| compound | case | theory | remark | result |
|---|---|---|---|---|
| bare (110) face of tungsten | reaction Hf(NMe2)4 → C8H23HfN4* + H* (by C-H scission; Hf(NMe2)4 = tetrakis(dimethylamido)hafnium) at a full inhibitor layer of diethyl sulfide (bound by Et2S → C2H5S* + C2H5*; 2.7 per nm²), supercell area 1.48 nm², p$_{gas}$ = 10 Pa | transition-state theory on rev-vdW-DF2//r2SCAN+rVV10 | not checked against measurements; the inhibitors move aside, over an unknown barrier; with estimated vibrations | Arrhenius activation energy of the reaction from the adsorbed state (250 °C) 1.35 eV; log10 of the rate constant of the reaction from the adsorbed state in s⁻¹ (250 °C) -4.4; log10 of the reverse rate constant in s⁻¹ (250 °C) 5.9; log10 of the reaction probability per collision (250 °C) -18.6 |
| amorphous SiO$_{2}$ with 4.1 OH/nm² | reaction PH3 → PH2* + H* (with the H going to the surface's O, opening one of the surface's Si-O bonds), supercell area 1.45 nm², p$_{gas}$ = 10 Pa | transition-state theory on ωB97M-V//r2SCAN+rVV10 | r2SCAN+rVV10 missed its lab check on sticking probabilities; one patch of a glass that a learned potential made; the slab has a lower form | Arrhenius activation energy of the reaction from the adsorbed state (250 °C) 2.49 eV; log10 of the rate constant of the reaction from the adsorbed state in s⁻¹ (250 °C) -12.1; log10 of the reverse rate constant in s⁻¹ (250 °C) 0.2; log10 of the forward rate per site in s⁻¹, ignoring the reverse reaction (250 °C) -19.0 |
| β-Si3N4(0001) with 6.0 OH and 6.0 NH per nm² | reaction O-H* + Ru(cymene)(chd) → O-Ru(cymene)(chd·H)* (Ru(cymene)(chd) = (1,3-cyclohexadiene)(p-cymene)ruthenium), 1.50 nm² cell, gas at 10 Pa | transition-state theory on optB88-vdW//r2SCAN+rVV10 | r2SCAN+rVV10 missed its lab check on sticking probabilities; a lower path may exist; the slab has a lower form | Arrhenius activation energy of the reaction from the adsorbed state (250 °C) 1.38 eV; log10 of the rate constant of the reaction from the adsorbed state in s⁻¹ (250 °C) -0.2; log10 of the reverse rate constant in s⁻¹ (250 °C) 5.5; log10 of the forward rate per site in s⁻¹, ignoring the reverse reaction (250 °C) -5.9 |
| amorphous Al$_{2}$O$_{3}$ with 7.2 OH/nm² | reaction [C2F3O2]* + Mo(CO)6 → [C2F3O2]Mo(CO)5* + CO at a full inhibitor layer of CF3COOH (bound by CF3COOH + OH* → C2O2F3* + H2O; 3.6 per nm²), less one molecule per cell,, supercell area 1.11 nm², p$_{gas}$ = 10 Pa | transition-state theory on r2SCAN+rVV10 | not checked against measurements; one patch of a glass that a learned potential made; the slab has a lower form; with estimated vibrations | Arrhenius activation energy of the reaction from the adsorbed state (250 °C) 1.61 eV; log10 of the prefactor of the reaction from the adsorbed state in s⁻¹ (250 °C) 13.0; log10 of the rate constant of the reaction from the adsorbed state in s⁻¹ (250 °C) -2.5; log10 of the reverse rate constant in s⁻¹ (250 °C) 11.4; log10 of the reaction probability per collision (250 °C) -9.6 |
| amorphous HfO$_{2}$ with 6.7 OH/nm² | reaction O-H* + MoCl5 → O-MoCl4* + HCl at a full inhibitor layer of ethanol (bound by EtOH + OH* → C2H5O* + H2O; 5.9 per nm²), less one molecule per cell,, supercell area 1.19 nm², p$_{gas}$ = 10 Pa | transition-state theory on r2SCAN+rVV10 | not checked against measurements; from a constrained structure, not a true saddle; its electronic state is in doubt; one patch of a glass that a learned potential made; with estimated vibrations | Arrhenius activation energy of the reaction from the adsorbed state (400 °C) 0.25 eV; log10 of the prefactor of the reaction from the adsorbed state in s⁻¹ (400 °C) 10.7; log10 of the rate constant of the reaction from the adsorbed state in s⁻¹ (400 °C) 8.8 |
| bare (0001) face of ruthenium | reaction Ta(NtBu)(NMe2)3 → C10H26N4Ta* + H* (by C-H scission; Ta(NtBu)(NMe2)3 = (tert-butylimido)tris(dimethylamido)tantalum) at a full inhibitor layer of (dimethylamino)trimethylsilane (bound by SiMe3(NMe2) → SiC5H14N* + ½ H2; 1.9 per nm²), supercell area 1.57 nm², p$_{gas}$ = 10 Pa | transition-state theory on optB88-vdW//r2SCAN+rVV10 | not checked against measurements; an unconfirmed saddle; the inhibitors move aside, over an unknown barrier; with estimated vibrations | Arrhenius activation energy of the reaction from the adsorbed state (250 °C) 0.92 eV; log10 of the rate constant of the reaction from the adsorbed state in s⁻¹ (250 °C) 0.0; log10 of the reverse rate constant in s⁻¹ (250 °C) 7.5; log10 of the reaction probability per collision (250 °C) -14.6 |
| bare (111) face of copper | reaction MoOF4 → MoOF3* + F*, supercell area 0.88 nm², p$_{gas}$ = 10 Pa | transition-state theory on r2SCAN+rVV10 | this method missed its lab check on sticking probabilities; the saddle may be that of another motion | Arrhenius activation energy of the reaction from the adsorbed state (250 °C) 0.70 eV; log10 of the prefactor of the reaction from the adsorbed state in s⁻¹ (250 °C) 12.7; log10 of the rate constant of the reaction from the adsorbed state in s⁻¹ (250 °C) 6.0; log10 of the reverse rate constant in s⁻¹ (250 °C) 10.5; log10 of the forward rate per site in s⁻¹, ignoring the reverse reaction (250 °C) 4.2 |
| bare C54-TiSi2(001) | reaction MoO2Cl2 → MoO2Cl* + Cl* at a full inhibitor layer of aniline (bound by aniline → C6H6N* + H*; 4.5 per nm²), 1.57 nm² cell, gas at 10 Pa | transition-state theory on r2SCAN+rVV10 | not checked against measurements; from a constrained structure, not a true saddle; the slab has a lower form; the top may be a constrained point on the way into the layer; with estimated vibrations | Arrhenius activation energy of the reaction from the adsorbed state (400 °C) 0.73 eV; log10 of the prefactor of the reaction from the adsorbed state in s⁻¹ (400 °C) 12.2; log10 of the rate constant of the reaction from the adsorbed state in s⁻¹ (400 °C) 6.7; log10 of the forward rate per site in s⁻¹, ignoring the reverse reaction (400 °C) -3.9 |
| clean TiN(100) surface | reaction Hthd → thd* + H* (by O-H scission, with the H going to the surface's N; Hthd = 2,2,6,6-tetramethyl-3,5-heptanedione (enol)), supercell area 1.78 nm², p$_{gas}$ = 10 Pa | transition-state theory on rev-vdW-DF2//r2SCAN+rVV10 | this method missed its lab check on sticking probabilities; a structure isn't fully relaxed; the path was followed in a higher electronic state | Arrhenius activation energy of the reaction from the adsorbed state (250 °C) 0.76 eV; log10 of the rate constant of the reaction from the adsorbed state in s⁻¹ (250 °C) 7.1; log10 of the reverse rate constant in s⁻¹ (250 °C) 7.5; log10 of the forward rate per site in s⁻¹, ignoring the reverse reaction (250 °C) 4.2 |
| amorphous TiO$_{2}$ with 4.1 OH/nm² | reaction O-H* + MoO2Cl2 → O-MoO2Cl* + HCl at a full inhibitor layer of 3-hexyne (bound by hexyne + H* → C6H11*; 2.7 per nm²), less one molecule per cell,, supercell area 1.46 nm², p$_{gas}$ = 10 Pa | transition-state theory on optB88-vdW//r2SCAN+rVV10 | not checked against measurements; an unconfirmed saddle; one patch of a glass that a learned potential made; with estimated vibrations | Arrhenius activation energy of the reaction from the adsorbed state (400 °C) 0.10 eV; log10 of the rate constant of the reaction from the adsorbed state in s⁻¹ (400 °C) 12.5; log10 of the reverse rate constant in s⁻¹ (400 °C) 12.7; log10 of the reaction probability per collision (400 °C) 0.0 |
| pristine Ge(100) with tilted dimers in a p(2×2) arrangement | reaction B2H6 → B2H5* + H*, supercell area 1.28 nm², p$_{gas}$ = 10 Pa | transition-state theory on optB88-vdW//r2SCAN+rVV10 | r2SCAN+rVV10 missed its lab check on sticking probabilities; a lower path may exist; other bonds change too | Arrhenius activation energy of the reaction from the adsorbed state (250 °C) 0.64 eV; log10 of the rate constant of the reaction from the adsorbed state in s⁻¹ (250 °C) 6.1; log10 of the reverse rate constant in s⁻¹ (250 °C) 1.4; log10 of the forward rate per site in s⁻¹, ignoring the reverse reaction (250 °C) -1.1 |
| hydroxylated m-ZrO$_{2}$(-111) slab carrying 4.5 bridging OH per nm² | reaction [C4H10O3P]H* + HfCl4 → [C4H10O3P]HfCl3* + HCl at a full inhibitor layer of butylphosphonic acid (bound by BuPO3H2 + OH* → PC4H10O3* + H2O; 4.5 per nm²), less one molecule per cell,, supercell area 1.33 nm², p$_{gas}$ = 10 Pa | transition-state theory on rev-vdW-DF2//r2SCAN+rVV10 | not checked against measurements; an unconfirmed saddle; the reference layer relaxed to a lower form; with estimated vibrations | Arrhenius activation energy of the reaction from the adsorbed state (250 °C) 0.46 eV; log10 of the rate constant of the reaction from the adsorbed state in s⁻¹ (250 °C) 7.8; log10 of the reaction probability per collision (250 °C) -5.8 |
| bare (111) face of platinum | reaction butanal → C4H7O* + H* (by C-H scission), supercell area 1.07 nm², p$_{gas}$ = 10 Pa | transition-state theory on rev-vdW-DF2//r2SCAN+rVV10 | this method missed its lab check on sticking probabilities; its electronic state is in doubt | Arrhenius activation energy of the reaction from the adsorbed state (250 °C) 0.07 eV; log10 of the rate constant of the reaction from the adsorbed state in s⁻¹ (250 °C) 11.8; log10 of the reverse rate constant in s⁻¹ (250 °C) 2.9; log10 of the reaction probability per collision (250 °C) -0.9 |